| Formula | Symmetry | Case | Functional | Remark | Result |
|---|---|---|---|---|---|
| clean Ti(0001) | - | O atom (in C4MoO4; bonded to C) of reacted Mo(CO)6 (split into C4MoO4 (on Ti), C (on Ti), O (on Ti) and CO (on Ti)), θ = 0.84 nm⁻² | r2SCAN ΔSCF on r2SCAN+rVV10 geometries | its lab check passed, but had no case like this; other products may be lower; a charge-transfer final state, so the main line may lie higher | core-level O 1s binding energy (from the Fermi level, calibrated to one measured line) 532.01 eV |
| the reaction CH3OH* → CH3O* + H* on Ru(0001) precovered with 1.3 dmbd per nm² | - | 1.59 nm² cell, dmbd: 2,3-dimethylbutadiene | harmonic transition-state theory on r2SCAN+rVV10//rev-vdW-DF2 | the same calculation in rev-vdW-DF2 missed its lab check on clean surfaces' barriers | log10 of the forward rate constant in s⁻¹ (200 °C) 8.5; log10 of the forward rate constant in s⁻¹ (300 °C) 9.2; log10 of the forward rate constant in s⁻¹ (400 °C) 9.8; log10 of the backward rate constant in s⁻¹ (300 °C, per site at unit coverages) 2.7 |
| clean Ir(111) | - | ordered monolayer of the amine C4H11N (R-NH2 → RNH2*, R = butyl), Γ = 4.49 molecules nm⁻², 2/cell | BEEF-vdW on rev-vdW-DF2 geometries | not checked against measurements | work function of the uncoated surface 5.72 eV |
| lone tin adatom on suspended monolayer 1H-MoTe2 with a molybdenum monovacancy | - | - | RPBE on r2SCAN+rVV10 geometries | the same calculation in r2SCAN+rVV10 missed its lab check | binding energy (at its deepest site, against the free atom, positive if bound) 3.20 eV; energy relative to the free atom (at the transition state for passing through) -1.44 eV; energy relative to an adatom on the pristine sheet (at its deepest site) -2.50 eV; energy relative to an adatom on the pristine sheet (at the transition state for passing through) -0.74 eV |
| gaseous SiF(OMe)3 | - | name: fluorotrimethoxysilane | binary-encounter-Bethe (BEB) theory on G0W0 levels//ωB97X-D3(BJ) | not checked against measurements | total electron-impact ionization cross section at 100 eV 17.2 Å²; total electron-impact ionization cross section at 200 eV 14.5 Å²; total electron-impact ionization cross section at 500 eV 8.86 Å²; total electron-impact ionization cross section at 1000 eV 5.47 Å² |
| reaction Al(iPr-amd)I* → Al(iPr-amd)* + I* on Al/Cu-terminated θ-CuAl2(101) | - | iPr-amd: N,N'-diisopropylacetamidinate | rev-vdW-DF2 | this method puts whole depositions too far uphill | reaction energy (each species adsorbed separately) 0.06 eV |
| BAs:Mg (F-43m, N_Mg = 5.7×10²⁰ cm⁻³, 1.56% of B sites) | - | neutral dopants arranged periodically, fixed undoped r2SCAN cell, without spin-orbit interaction | TASK on r2SCAN geometries | the same calculation in HSE06 missed its lab check; the mass is rough, as the band is strongly mixed | optical effective mass of the holes 0.355 m_e; unscreened plasma energy 1.49 eV |
| wurtzite GaN | P63mc | Fe on Ga's site next to Sn on Ga's site, net spin 5 μB at charge +1 and 4 μB at charge 0, in a metastable form at charge 0 | HSE06 | such energies were too low in their lab check | vertical emission energy if radiative (electron capture at charge +1) 0.44 eV; vertical photoionization energy (electron release from charge 0) 1.51 eV; vertical emission energy if radiative (hole capture at charge 0) 1.70 eV; vertical photoionization energy (hole release from charge +1) 2.77 eV |
| reaction cyclo[CCCHCHCHCH]* → CCHCHCHCHC* on Si/Ti-terminated C54-TiSi2(131) (axes a < b < c) | - | - | r2SCAN+rVV10//rev-vdW-DF2 | the same calculation in rev-vdW-DF2 missed its lab check; a much lower path may exist | activation barrier from the adsorbed reactant 1.74 eV |
| TiAlN2 | I41/amd | P_i center, another low-energy site, P kicks out an N and takes its site, P next to 3 Al, 3 Ti and 2 N, host N displaced off lattice sites, 0.08 Å from the nearest ideal N site | r2SCAN | - | shortest P-Al distance 2.23 Å; shortest P-Ti distance 2.23 Å; shortest P-N distance 2.81 Å |
| c-In2O3 | - | V_O–Mg_In center, In sublattice position coordinated by 6 O atoms, mean separation 2.19 Å, total spin magnetization 1 μB (charge state +2), 0 μB (charge state +1), metastable state of the +1 defect | HSE06 + one-dimensional multiphonon theory | other routes probably dominate; such values missed their lab check badly, and real capture can be far faster | direct multiphonon capture cross-section at 300 K (electron capture at charge +2) 3.2e-16 cm²; direct multiphonon capture cross-section at 150 K (electron capture at charge +2) 1.1e-16 cm²; direct multiphonon capture cross-section at 450 K (electron capture at charge +2) 6.2e-16 cm²; direct multiphonon capture coefficient at 300 K (electron capture at charge +2) 7.9e-09 cm³/s; activation energy of the capture cross-section near 300 K (electron capture at charge +2) 0.05 eV |
| 2H-AlN | - | Zr_Al–Hf_Al center, charge -1, spin 1/2, about Cs symmetry, nucleus: Hf with 5 N at 2.08 to 2.86 Å, part of the defect, 2.78 Å from the atom with the most spin | HSE06 | - | net spin on the atom (in its Voronoi cell) 0.196 electrons; net s spin on the atom (in its PAW sphere) 0.001 electrons; net p spin on the atom (in its PAW sphere) 0.011 electrons; net d spin on the atom (in its PAW sphere) 0.083 electrons |